Computed values

According to B2GP-PLYP-D3(BJ)//ωB97X-D3(BJ), the RuF2⁻ + NH2 channel of dissociative attachment to RuF2(NH2) in the gas phase (remark: not checked against measurements; a ground state's spin is unsure) has a 0 K thermochemical threshold energy of 0.10 eV. According to r²SCAN+rVV10, tetragonal ZrO2:Sn (P42/nmc, Sn at 6.25% of cations) (unstressed, disorder represented by a single Zr30Sn2O64 quasirandom cell) has a mean Sn charge state from Bader partitioning, positive for electron loss of 2.58 e, a mean Zr charge state from Bader partitioning, positive for electron loss of 2.70 e and a mean O charge state from Bader partitioning, positive for electron loss of -1.34 e. According to r²SCAN on r²SCAN+rVV10 geometries, a C atom (in C11H21O2; bonded to H, O and 2 C) of reacted 2,2,6,6-tetramethyl-3,5-heptanedione (enol) (turned into C11H21O2 (with H from the slab, on Si)) on 2×1-reconstructed Si(100) slab with both atoms of every dimer singly H-terminated (adsorbate coverage of 0.42 per nm²) (remark: other products may be lower) has an initial-state Bader charge of C (no core hole) of 0.43 e, a QTAIM charge of C in the presence of the core hole, including the hole's charge of -0.59 e and a screening electrons gained by the adsorbate with the core hole (Bader count, which overstates charge transfer) of 0.16. According to LC-ωPBE-D3(BJ)/SMD//B3LYP-D4 with no outer waters, the aqueous equilibrium [Si(OH)4] + C2H4O2 ⇌ [Si(C2H3O2)(OH)3] + H2O (ligand, in any protonation state: acetate) (remark: not checked against measurements, and ωB97M-V/SMD's mean absolute error on binding constants is 8.1 log units) has a logarithm of the equilibrium constant (log_10 K) at 25 °C of -3.4. At the LAK on r²SCAN geometries level, a Zn atom (bonded to 4 O; 3.77 Å from the defect) at interstitial H (charge -1; as H on metal; nearest metals Zn at 1.7 Å, In at 1.8 Å, In at 2.4 Å, In at 3.1 Å and Zn at 3.6 Å) in amorphous oxide with a metal composition of In:Ga:Zn = 2:1:2 (remark: such values missed their lab check; a learned potential made the glass; usually not the lowest form at this charge) shows a C_Q(⁶⁷Zn) of -24.5 MHz. According to rev-vdW-DF2 with spin-orbit coupling, a 5-layer stack of BN in Ab Bc Ca Bc Ca stacking (atomic planes listed from the bottom, A/B/C for anions and a/b/c for cations) (remark: not checked against measurements) has a CBM at M vs. vacuum (top surface) of -1.631 eV, a layer-projected weight of the conduction band minimum (CBM) on layer 1 from the bottom of 6 %, a layer-projected weight of the conduction band minimum (CBM) on layer 2 from the bottom of 20 %, a layer-projected weight of the conduction band minimum (CBM) on layer 3 from the bottom of 52 %, a layer-projected weight of the conduction band minimum (CBM) on layer 4 from the bottom of 17 % and a layer-projected weight of the conduction band minimum (CBM) on layer 5 from the bottom of 5 %. At the PBEsol ΔSCF on r²SCAN geometries level, Nb on Zr's site in monoclinic ZrO2 (space group P21/c) (charge +1, atom: Zr with 7 O at 2.05 to 2.24 Å, 3.9 Å from the defect) (remark: such values missed their lab check, which had only other elements) shows a Zr 3d core-level shift (CLS) referenced to the ideal bulk crystal of 0.25 eV. According to r²SCAN + spin-orbit coupling, HgPd5Se (space group P4/mmm, No. 123) (relaxed using the r2SCAN functional) has an average Fermi velocity of 4.63 ×10⁵ m/s. According to PBEsol ΔSCF on r²SCAN+rVV10 geometries, a surface Ru atom (bonded to 9 Ru, and to P of the adsorbate; 1.2 Å below the adsorbate-free surface's top heavy atom; one of 2 alike) beside reacted PCl3 (split into ClP (on O and Ru) and 2 × Cl (on Ru)) on Ru(0001), with a quarter layer of O in hcp hollows (2×2) (coverage 0.99 per nm²) (remark: its lab check passed, but had no case like this; other products may be lower) has a Ru 3d5/2 binding energy (referenced to the Fermi level, calibrated to one measured line) of 279.75 eV and a Ru 3d5/2 binding energy shift relative to the substrate peak of -0.24 eV. At the DFT (r2SCAN) level, a TaC(100) slab (space group Fm-3m, No. 225) (15.6 Å thick slab, relaxed (1×1) surface cell, cleaved between planes 2.23 Å apart, both surfaces terminated by Ta and C, topmost C atom) shows an outward relaxation relative to the bulk-terminated position of 0.04 angstrom, a displacement parallel to the surface from the ideal bulk site of 0.00 angstrom, a QTAIM atomic charge of -1.84 e and a nearest C–Ta separation of 2.239 angstrom. At the r²SCAN ΔSCF on r²SCAN+rVV10 geometries level, a C atom (in a molecule with no bond to the surface; bonded to 3 H and C; C-C 1.50 Å; one of 2 alike) of intact adsorbed (2,4-dimethylpentadienyl)(ethylcyclopentadienyl)ruthenium on amorphous SiO2 with 4.1 OH per nm² (coverage 0.69 per nm²) (remark: not checked against measurements; one small patch, and a learned potential made the glass; the surface is metastable, as it has a lower form) shows a core-level C 1s binding-energy shift (relative to C bonded to 3 H and C in gaseous Ru(EtCp)(dmpd), 1.51 Å from its heavy neighbour) of 0.07 eV, an initial-state part of the C 1s shift (relative to C bonded to 3 H and C in gaseous Ru(EtCp)(dmpd), 1.51 Å from its heavy neighbour) of 0.56 eV and a final-state (screening) part of the C 1s shift (relative to C bonded to 3 H and C in gaseous Ru(EtCp)(dmpd), 1.51 Å from its heavy neighbour) of -0.49 eV. According to hybrid DFT (HSE06), the F–vacancy complex (F_N–Vac_Ga) in GaN (charge +1, spin 1, about Cs symmetry, nucleus: Ga with 4 N at 1.87 to 1.98 Å, 4.68 Å from the atom with the most spin) (remark: the ground state is unsure; the isotropic part lacks core polarization) has a principal value of A(⁶⁹Ga) closest to zero of -8.93 MHz, a gallium-69 hyperfine parameter along the principal axis of second-strongest coupling of -11.1 MHz and a ⁶⁹Ga principal hyperfine coupling constant (largest in magnitude) of -11.3 MHz. At the hybrid DFT (HSE06) level, an O vacancy capturing one H in amorphous In-Zn-O (In:Zn = 1:2) (average, 5 sites, each with 2 In + 2 Zn around it) (remark: a learned potential made the glass; not checked against measurements; in r2SCAN it would probably ionise first at some sites) shows a smallest single-jump barrier for metal-bonded H to form a hydroxyl group, charge state +1 of 1.37 eV and a minimum one-step diffusion barrier for H hopping between metal neighbors in the +1 charge state of 1.59 eV. At the HSE06 on r²SCAN geometries level, an In atom (neighbours O at 2.03, 2.05, 2.17, 2.21, 2.31 and 2.47 Å; nearest metal In at 3.07 Å; 4.82 Å from the defect) at an O vacancy (charge +1; the missing O was bonded to 2 In, 1 Ga and 1 Zn; nearest metals Ga at 2.0 Å, Zn at 2.5 Å, In at 2.7 Å, In at 3.1 Å and In at 3.6 Å) in amorphous oxide with a metal composition of In:Ga:Zn = 3:2:1 (remark: not checked against measurements; a learned potential made the glass; it may ionize in a larger cell; this method's Ga and In couplings were 30 to 70% too small in two measured radicals; the isotropic part lacks core polarization; this form is never the stable one in HSE06) shows a ¹¹⁵In isotropic hyperfine coupling constant of 171 MHz, a ¹¹⁵In hyperfine interaction along the principal axis of weakest coupling of 169 MHz, a ¹¹⁵In HFCC (intermediate-magnitude principal component) of 169 MHz and a largest-magnitude eigenvalue of the In-115 hyperfine matrix of 176 MHz. According to hybrid DFT (HSE06), the N–Si complex (N_Ge–Si_Ge) in Ge (at the measured lattice, charge +1, C3v symmetry, local vibrational mode: the highest of 4, shared by the defect's N and Si) has an ω_harm (64-site cell, 1 k-point) of 495 cm^-1. At the a collision-limit estimate on r²SCAN-D4//PBE0-D3(BJ) level, the gas-phase reaction InMe2(tBu) → InMe2 + tBu (remark: not checked against measurements) shows an upper limit of log10 k∞ (k∞ in s⁻¹) at 200 °C of -1.0, an upper limit of log10 k∞ (k∞ in s⁻¹) at 300 °C of 2.5 and an upper limit of log10 k∞ (k∞ in s⁻¹) at 400 °C of 5.0.